Calculated properties

We ran r2SCAN+D3(BJ)-ATM on a (112̄0)-oriented Ca₂ClN surface [R3̄m, rhombohedral] (10.9 Å slab) and found that its surface energy σ is 1.21 J m⁻².

When a (100)-oriented Ge₂NiPt surface [Pmn2₁, orthorhombic] (5.4 Å slab) is calculated with MACE-MPA-0 (machine-learned potential), the surface energy σ is 1.17 J m⁻².

When a (010)-oriented CN₃Zr₄ surface [C2/m, monoclinic] (8.1 Å slab) is calculated with rVV10 (remark: doubtful: it includes the strain energy of another functional's geometry), the surface energy σ is 3.06 J m⁻².

We ran PET-OMat-S (machine-learned potential) on the (101) surface of Ta2Co [I4/mcm] (7.7 Å film) and found that its surface energy σ is 2.61 J m⁻².

When a (112̄0)-oriented rhombohedral LiNbO₃ surface [R3c, rhombohedral] (10.3 Å slab) is calculated with MACE-MPA-0 (machine-learned potential), the surface energy σ is 0.94 J m⁻².

When a (112̄0)-oriented ordered YSc₀.₅In₀.₅N₂ surface [R3m, rhombohedral] (6.7 Å slab) is calculated with PBEsol, the surface energy σ is 2.03 J m⁻².

When a (112̄0)-oriented BiGaO₃ surface [R3c, rhombohedral] (11.0 Å slab) is calculated with r2SCAN+rVV10 (remark: doubtful: it includes the strain energy of another functional's geometry), the surface energy σ is 1.40 J m⁻².

We ran SevenNet-l3i5 (machine-learned potential) on a (110)-oriented Hf₂NiRu surface [Fm3̄m, cubic] (4.5 Å slab) and found that its surface energy σ is 1.05 J m⁻².

We ran PBE on the (001) surface of B20 CoGe [P213] (4.6 Å film) and found that its surface energy σ is 1.24 J m⁻².

When a (001)-oriented GaO₃Sc surface [C2/m, monoclinic] (17.6 Å slab) is calculated with PBE, the surface energy σ is 1.39 J m⁻².

We ran PBEsol on a (010)-oriented Cu₅Mg₃ surface [Amm2, orthorhombic] (17.9 Å slab) and found that its surface energy σ is 1.49 J m⁻².

We ran PBEsol on the (10-10) surface of hcp Zn [P63/mmc] (9.2 Å film) (remark: doubtful: it includes the strain energy of another functional's geometry) and found that its surface energy σ is 0.88 J m⁻². Experimentally, Zn (P63/mmc) has a mean surface energy of 0.83 J/m² (at melting point).

When a (100)-oriented LiNO₂ surface [Imm2, orthorhombic] (9.9 Å slab) is calculated with PBE, the surface energy σ is 0.03 J m⁻².

When a (110)-oriented Ga₂NbTi surface [Pmmm, orthorhombic] (6.8 Å slab) is calculated with MACE-MPA-0 (machine-learned potential), the surface energy σ is 1.53 J m⁻².

We ran PBEsol on the (001) surface of rock-salt ZrN [Fm-3m] (4.6 Å film) (remark: doubtful: it includes the strain energy of another functional's geometry) and found that its surface energy σ is 1.69 J m⁻².

When a (112̄0)-oriented Al₂Si₂Sr surface [P3̄m1, trigonal] (6.3 Å slab) is calculated with MACE-MPA-0 (machine-learned potential), the surface energy σ is 0.87 J m⁻².

When a (010)-oriented AlAs₆GaIn₄ surface [Cm, monoclinic] (6.3 Å slab) is calculated with r2SCAN, the surface energy σ is 0.66 J m⁻².

We ran PBEsol on a (100)-oriented β-NaFeO2-type MgN₂Si surface (10.6 Å slab) and found that its surface energy σ is 2.04 J m⁻².

When a (100)-oriented Ag₂Cl₅Na₃ surface [C2/m, monoclinic] (11.5 Å slab) is calculated with PBE, the surface energy σ is 0.38 J m⁻².

When a (101̄0)-oriented Ru surface (7.0 Å slab) is calculated with EAM (force field), the surface energy σ is 2.93 J m⁻².

We ran EAM (force field) on the (110) surface of Fe2CoPd [P4/mmm] (7.6 Å film) and found that its surface energy σ is 1.74 J m⁻².

We ran PET-OMAD-S (machine-learned potential) on a (110)-oriented Ga₂InP₃ surface [Cmc2₁, orthorhombic] (3.9 Å slab) and found that its surface energy σ is 0.62 J m⁻².

When the (110) surface of Ta [Im-3m] (9.4 Å film) is calculated with EAM (force field), the surface energy σ is 1.97 J m⁻². When Ta (bcc, Im-3m) is measured, the mean surface energy is 2.9 J/m² (best value, extrapolated to 0 K).

We ran PET-MAD-S 1.6+D3(BJ) (machine-learned potential) on a (112̄0)-oriented CuPt-ordered In₀.₅Ga₀.₅Sb surface [R3m, rhombohedral] (4.5 Å slab) and found that its surface energy σ is 0.52 J m⁻².